Computed values

Compound & Space group & Case & Functional & Remark & Energy of substitution [eV] \\
\hline
Y4InS2 & P21/m, #11 & Ga on the In site (Ga_In), 1 out of 4 & r2SCAN+SOC & doubtful: it includes the strain energy of another functional's geometry & -0.04 \\
TlTe & C2/c, #15 & Bi on the Tl site (Bi_Tl), 1 out of 16 & GGA-PBEsol & doubtful: the k-mesh, or the interpolation on it, may be too coarse & 0.46 \\
InGa4P4As & Imm2 & Sn substituting for Ga (site 3 of 4), 1 in 12 & r²SCAN & - & 1.95 \\
CaTi2O4-type MgAl2O4 & - & Co on the Mg site (Co_Mg), 1 out of 6 & LDA & doubtful: it includes the strain energy of another functional's geometry & 4.74 \\